Q: What does DFT (r2SCAN) give for VBaAsO6(11-20) (P312) (7.5 Å film)?
A: The ionization potential is 7.3 eV.

Task: estimate the hybrid DFT (HSE06) result for the Zn_Te⁰ defect in ZnCaTeO5 (C2/c) (32-atom cell).
Answer: theoretical widest gap near the Fermi level 2.078 eV, theoretical gap between filled and empty levels 0.667 eV, net spin moment of the cell 2 μB and largest spin moment on one atom 0.899 μB

Task: estimate the hybrid DFT (HSE06) result for the Ir_Co defect in Co4TaZr (F-43m) (1 in 16) (remark: doubtful: it includes the strain energy of another functional's geometry).
Answer: substitution energy -1.5 eV

Task: estimate the HISS result for Mn2PbCl6(11-20) (P-31m) (12.9 Å film).
Answer: theoretical band gap 4.8 eV